DFT results

Compound, Space group, System, Functional, Remark, Result
Ca2Fe2Ge2C, C2/m, "(100) surface, ending in half a plane of C over Ca", r²SCAN, -, Δz of surface C (positive away from the slab center) -0.44 angstrom
monoclinic SrLaMnTaO6, "Pc, monoclinic", "(010) surface, top layer O, then O and SrO, from the bulk band edges", r2SCAN+U, -, ionization energy 5.0 eV
AuCu3-type YTl3, "Pm-3m, cubic", dilute solid solution of arsenic, r²SCAN, it replaces Tl, E_sol at the solubility limit 1.84 eV; change in volume on solute incorporation -1.3 Å³ per solute atom
B-Ta2O5, C2/c, Sb on Ta's site, r2SCAN with HSE06 band edges, "Its formation energy is below zero at every Fermi level, so either the crystal takes up this defect in bulk, or a competing phase that would limit it isn't listed", (0/+) charge transition level above the VBM 0.82 eV; (0/+) charge transition level below the CBM 3.87 eV; (2-/0) charge transition level above the VBM 3.81 eV; (2-/0) charge transition level below the CBM 0.88 eV
LaSbS, P4/nmm, "(001) surface, ending in S over La", r2SCAN+rVV10, -, E_surf 0.8 J/m^2
cubic La3Cu3Bi4 intermetallic, "I-43d, cubic", Cu self-interstitial, DD-RSH-CAM, -, (0/+) charge transition level above the VBM 0.30 eV; (0/+) charge transition level below the CBM 0.00 eV
Sr2FeO3F, P4/nmm, "(101) surface, ending in half a plane of Fe2O2 over OF, from the bulk band edges", HSE, -, ionization energy 5.1 eV
rhombohedral ordered Mg0.2Cd0.8Te, "R3m, rhombohedral", "F substitutional on Te, crystallographic site 3a located at 0, 0, 0.35", r2SCAN+rVV10 with HSE06 band edges, -, (-/+) charge transition level above the VBM 1.30 eV; (-/+) charge transition level below the CBM 0.49 eV